Simulation summary

Q: What does DFT (PBEsol) give for YAl3Ga2N6 in P3m1 (-3.6% biaxial strain in the (0001) plane) (remark: without LO-TO splitting)?
A: The highest-frequency Γ mode without LO–TO splitting is 772 cm^-1.

Q: What does rev-vdW-DF2 give for BiFeO3 in P4mm (at 1 GPa)?
A: The volume change is -1.149 %.

Task: estimate the PET-MAD-S 1.6 (machine-learned potential) result for AlInSb<sub>2</sub> in P-4m2, No. 115 (remark: without LO-TO splitting).
Answer: highest-frequency Γ mode without LO–TO splitting 308 cm^-1

Q: What does MACE-MPA-0 (machine-learned potential) give for Al<sub>3</sub>Sc<sub>2</sub>CuO<sub>8</sub> in P1, No. 1 (remark: doubtful)?
A: The formation enthalpy is -2.98 eV/atom.

Q: What does DFT (PBE) give for ZrSi<sub>4</sub>C<sub>5</sub> in P3m1, No. 156?
A: The computed E<sub>gap</sub> is 1.05 eV.

Q: What does DFT (PBE) give for Au<sub>3</sub>CsAsCl in P3m1, No. 156?
A: The volume is 33.3 A^3/atom.

Q: What does DFT (PBE) give for LiMg in Pm-3m, No. 221 (at the lattice parameters of MgAg)?
A: The nearest-neighbor distance averaged over all atoms is 2.887 Å and the mean distance between the lithium site and the 8 closest atoms is 2.887 Å.

Q: What does DFT (PBE) give for VMo2Si6 in Fmmm (+3% biaxial strain in the (100) plane)?
A: The DOS within ~0.2 eV of E<sub>F</sub> is 0.363 states/eV per atom, the energy difference ΔE with respect to the unstrained lattice is 33.74 meV/atom and the mean in-plane stress σ<sub>∥</sub> (positive = tensile) is 12.62 GPa.